Compound & Space group & System & Functional & Remark & Result \\
\hline
α-cristobalite SiO2(101) with 4.9 single silanols per nm² & - & reaction O-AlMe(OiPr)* + H → O-AlMe(OCMe2)* + H2 (hydrogen abstraction by a radical; following O-H* + AlMe2(OiPr) → O-AlMe(OiPr)* + CH4; the grafted Al is bonded to one O and one OH of the surface), 1.63 nm² cell & rev-vdW-DF2//r²SCAN+rVV10 & not checked against measurements & activation energy with respect to the adsorbed reactant -0.02 eV; relative energy of the transition state (zero = separated reactants) -0.13 eV; activation energy of the reverse reaction starting from the adsorbed products 0.53 eV; overall activation energy, largest rise from any state to a later one, with desorption included 0.07 eV \\
gaseous XeF & - & name: xenon monofluoride & ωB97X-D3(BJ) & - & zero-point vibrational energy (ZPVE) 0.013 eV; harmonic wave number ν̃_harm 211 1/cm \\
amorphous Si3N4 with 4.3 NH2 and 4.3 NH per nm² & - & tetrakis(dimethylamido)hafnium adsorbed on a full inhibitor layer of methanesulfonic acid (bound by MeSO3H + NH2* → CH3SO3* + NH3; 3.4 per nm²), less one molecule per cell,, 1.16 nm² cell, gas at 10 Pa & transition-state theory on HSE06-D3(BJ)//r²SCAN+rVV10 & not checked against measurements; one patch of a glass that a learned potential made; the slab has a lower form; with estimated vibrations & log10 of the equilibrium site occupancy (fraction of sites) by the intact molecule at 250 °C, neglecting reactions -11.4 \\
amorphous indium gallium zinc oxide with an atomic ratio of In:Ga:Zn = 1:3:6 & - & O vacancy (charge +1; the missing O was bonded to 1 Ga and 3 Zn; nearest metals Ga at 1.6 Å, Zn at 2.0 Å, Zn at 2.0 Å, Zn at 2.6 Å and Zn at 3.5 Å) & HSE06 on r²SCAN geometries & not checked against measurements; a learned potential made the glass; this form is never the stable one in HSE06 & square root of the second central moment of the full EPR spectrum due to In, Ga and H hyperfine interactions 68.1 mT; standard deviation σ of the entire In, Ga and H hyperfine pattern in ESR after removing the nucleus with the largest contribution 3.3 mT; normalized participation ratio of the spin density (~150-atom cell) 0.041 \\
amorphous-phase Ga$_{2}$O$_{3}$ & - & Ga atom (bonded to 4 O; 3.40 Å from the defect) at an O vacancy (charge +2; the missing O was bonded to 3 Ga; nearest metals Ga at 2.1 Å, Ga at 2.1 Å, Ga at 2.3 Å, Ga at 2.7 Å and Ga at 3.1 Å) & LAK on r²SCAN geometries & such values missed their lab check; a learned potential made the glass & ⁷¹Ga NMR quadrupolar coupling parameter C_Q -24.1 MHz \\
H-passivated Si(110) with a single H bonded to every outermost Si atom & - & reaction Si-H* + BCl3 → Si-BCl2* + HCl, 1.25 nm² of surface per supercell & rev-vdW-DF2//r²SCAN+rVV10 & r2SCAN+rVV10 missed its lab check on barriers & energy barrier with respect to the adsorbed state 1.83 eV; ΔE$_{TS}$ (vs. separated reactants) 1.55 eV \\
pristine Mo(110) compared to a-SiO$_{2}$ with a surface OH density of 4.1 per nm² & - & initial uptake of (ethylcyclopentadienyl)(pyrrolyl)ruthenium with no inhibitor, precursor partial pressure 10 Pa & transition-state theory on r²SCAN+rVV10 (no better than guessing on published processes) & this method missed its lab check on sticking probabilities; first steps on ideal surfaces, not a film's selectivity; one patch of a glass that a learned potential made; the slab has a lower form; this approach missed its lab check on selectivity; uptake on Mo(110) may be too high; uptake on SiO2 is rough & log10(R_Mo(110)/R_SiO$_{2}$) for uptake at 250 °C 5.8; log10(R_Mo(110)/R_SiO$_{2}$) for uptake at 350 °C 4.9 \\
amorphous ZrO$_{2}$ capacitor with TiN(001) electrodes & - & Ti atom (bonded to 6 N at 2.09 to 2.13 Å; 4.2 Å into the electrode from the electrode's outer plane) in a stack & r2SCAN & one small model of the interface; the stack has a lower, rebuilt form & ground-state Bader charge of Ti 1.83 e \\
the aqueous equilibrium [WOF5(OH)]²⁻ + HF ⇌ [WOF6]²⁻ + H2O & - & - & PBE0-D3(BJ)/SMD//B3LYP-D4 with 12 explicit outer waters & not checked against measurements, and ωB97M-V/SMD's mean absolute error on binding constants is 1.8 log units & base-10 logarithm of the equilibrium constant at 25 °C 3.1 \\
zinc blende ZnO & - & σ = 0 & HSE06 on r²SCAN+rVV10 geometries & not checked against measurements & valence-band maximum relative to that of the wurtzite phase, aligned at the anions 0.02 eV; conduction band minimum relative to that of the wurtzite phase, anion-aligned -0.11 eV \\
single Y atom adsorbed on monolayer MoS$_{2}$ & - & - & r²SCAN+rVV10 & - & adatom–S bond length (shortest) at the most stable site 2.43 Å; adatom height at the lowest-energy site, relative to the outermost atom of the clean surface 1.48 Å; Bader charge at the preferred adsorption site 1.69 e; adatom local spin magnetic moment, magnitude, by Hirshfeld analysis at the energetically most favourable site 0.20 Bohr magnetons \\
LiGa & Fd-3m & r2SCAN structure & LAK & - & ⟨v$_{F}$⟩ 7.01 ×10⁵ m/s \\